Calculated properties

* AuBPd3Y in P-31m, neutral Pd-on-Y antisite (18-fold site), 36-atom simulation cell, with respect to the elemental phases: r2SCAN+SOC (remark: doubtful: it includes the strain energy of another functional's geometry) formation energy 2.46 eV
* CGeSi2 in Pmc2_1, neutral vacancy on the C sublattice (site 2 of 2), 32-atom simulation cell, with respect to the elemental phases: MACE-MPA-0 (machine-learned potential) (remark: doubtful: it relaxed to a cell whose proportions differ from the given one's by over 8%) formation energy 0.55 eV
* InNZr4 in P2/m, neutral Zr self-interstitial, 24-atom simulation cell, with respect to the elemental phases: GGA-PBEsol formation energy 4.73 eV
* Cu10InLa in Pmmm, neutral vacancy on the Cu sublattice (site 1 of 5), 24-atom simulation cell, with respect to the elemental phases: r2SCAN+SOC formation energy 0.69 eV
* Hf3Se6Te4Zr2 in P3m1, neutral Se-on-Te antisite (site 1 of 4), 45-atom simulation cell, with respect to the elemental phases: LDA (remark: doubtful: it includes the strain energy of another functional's geometry) formation energy -0.70 eV
* Ca2PdH4 in I4/mmm, neutral Ca vacancy, 35-atom cell, from the pure elements: HSE (remark: doubtful: it includes the strain energy of another functional's geometry) formation energy 6.07 eV
* Ta2Te3, neutral vacancy on the Ta sublattice (11-fold site) in a sheet, 30-atom host supercell, Ta-rich regime: LDA (remark: doubtful: it includes the strain energy of another functional's geometry) formation energy 1.21 eV
* Al2LaY in Fm-3m, neutral B at an interstitial site, 32-atom simulation cell, with respect to the elemental phases: r²SCAN formation energy 0.86 eV
* ClCu4I3 in P-43m, neutral vacancy on the Cl sublattice, 32-atom simulation cell, with respect to the elemental phases: r²SCAN (remark: doubtful) formation energy 2.78 eV
* Ga2AlBP4 in P3m1, neutral P-on-Al antisite, 32-atom cell, from the pure elements: LDA (remark: doubtful: it includes the strain energy of another functional's geometry) formation energy 2.40 eV
* Ti5Co3 in P63/mcm, neutral Ti vacancy (8-fold site), 32-atom cell, Co-rich: GGA-PBEsol formation energy 0.84 eV
* CuGeTi in P6_3mc, neutral vacancy on the Cu sublattice, 36-atom simulation cell, with respect to the elemental phases: HSE (remark: doubtful: it includes the strain energy of another functional's geometry) formation energy 0.29 eV
* Ta5W3 in P4/mmm, neutral vacancy on the Ta sublattice (site 1 of 3), 32-atom host supercell, Ta-rich regime: HSE (remark: doubtful: it includes the strain energy of another functional's geometry) formation energy 5.79 eV
* Ru6Ti5Zn in Immm, neutral Zn-on-Ru antisite (next to 6 Ru, 6 Ti and 2 Zn), 24-atom simulation cell, with respect to the elemental phases: HSE (remark: doubtful: it includes the strain energy of another functional's geometry) formation energy 1.13 eV
* Rh2AsBi in P21/c, neutral As vacancy, 32-atom cell, from the pure elements: r²SCAN formation energy 2.50 eV
* HfN5NbZr3 in I4mm, neutral Hf-on-Zr antisite (site 3 of 3), 50-atom simulation cell, with respect to the elemental phases: vdW-DF2 (remark: doubtful: it includes the strain energy of another functional's geometry) formation energy -0.38 eV
* FrKAu4P2 in I-4m2, neutral Fr vacancy, 32-atom cell, from the pure elements: PET-MAD-S 1.6 (machine-learned potential) formation energy 1.52 eV
* Cd3Mg3STe5 in P3m1, neutral vacancy on the Te sublattice (site 3 of 5), 48-atom simulation cell, with respect to the elemental phases: r2SCAN-L (remark: doubtful: it includes the strain energy of another functional's geometry) formation energy 3.55 eV
* AlGa3Se3Te in P3m1, neutral vacancy on the Al sublattice (next to 1 Ga and 3 Te), 64-atom simulation cell, with respect to the elemental phases: r2SCAN+D3(BJ) formation energy 2.22 eV
* Cd2Te5Zn3 in Cm, neutral vacancy on the Te sublattice (site 4 of 5), 30-atom simulation cell, with respect to the elemental phases: GGA-PBEsol formation energy 2.83 eV
* BiIn2Ni2 in P3m1, neutral Ni-on-Bi antisite, 30-atom simulation cell, with respect to the elemental phases: HSE (remark: doubtful: it includes the strain energy of another functional's geometry) formation energy -0.02 eV
* AuOScSe in P2_1, neutral Se-on-Au antisite (2-fold site), 32-atom simulation cell, with respect to the elemental phases: MS-B86bl (remark: doubtful: it includes the strain energy of another functional's geometry) formation energy 0.66 eV
* STe3Zn4 in P1, neutral vacancy on the Te sublattice (site 2 of 3), 32-atom simulation cell, with respect to the elemental phases: r2SCAN+D3(BJ) formation energy 3.47 eV
* AsNaSSe in Cc, neutral O at an interstitial site, 32-atom simulation cell, with respect to the elemental phases: SevenNet-l3i5 (machine-learned potential) formation energy -0.71 eV
* CoMoPt14 in P4/mmm, neutral vacancy on the Pt sublattice (site 4 of 5), 32-atom simulation cell, with respect to the elemental phases: r2SCAN+rVV10 (remark: doubtful: it includes the strain energy of another functional's geometry) formation energy 1.62 eV
* Br5ClCs2Ir in I4mm, neutral vacancy on the Cs sublattice, 36-atom simulation cell, with respect to the elemental phases: SevenNet-l3i5 (machine-learned potential) formation energy 4.01 eV
* Cd2SSe in P-1, neutral vacancy on the Cd sublattice (next to 2 S and 4 Se), 36-atom simulation cell, with respect to the elemental phases: PET-OMat-S (machine-learned potential) formation energy 1.87 eV
* CaCu4Rh in F-43m, neutral vacancy on the Cu sublattice, 24-atom simulation cell, with respect to the elemental phases: HSE (remark: doubtful: it includes the strain energy of another functional's geometry) formation energy 0.80 eV
* Cd2Zn3Se5 in R3m, neutral Se vacancy (site 4 of 5), 40-atom cell, from the pure elements: r2SCAN+SOC (remark: doubtful: it includes the strain energy of another functional's geometry) formation energy 2.84 eV
* Se3Ti2 in R-3, neutral H at an interstitial site, 30-atom host supercell, Ti-rich regime: r2SCAN-L (remark: doubtful: it includes the strain energy of another functional's geometry) formation energy 0.77 eV
* Ge7SSe5Te in Cm, neutral Ge self-interstitial, 42-atom simulation cell, with respect to the elemental phases: r²SCAN (remark: doubtful: it includes the strain energy of another functional's geometry) formation energy 2.47 eV
* PtRhV2 in Cmmm, neutral Pt-on-Rh antisite, 32-atom simulation cell, with respect to the elemental phases: optPBE-vdW (remark: doubtful: it includes the strain energy of another functional's geometry) formation energy -0.35 eV